Task: estimate the PBEsol result for a neutral La-on-Mg antisite defect in tetragonal MgLa₂Ge₂ [P4/mbm] (cell size N_atoms = 30).
Answer: density of states within about 0.4 eV of the Fermi level 0.535 states/eV per atom

Q: What does PBEsol give for Ca5Ir3S12 [P-62m]?
A: The density of states within about 0.4 eV of the Fermi level is 0.598 states/eV per atom, the shear modulus (Hill average) is 21.22 GPa, the Young's modulus (Hill average) is 57.38 GPa, the elastic constant C11 is 74.49 GPa, the elastic constant C12 is 51.73 GPa and the elastic constant C13 is 50.33 GPa.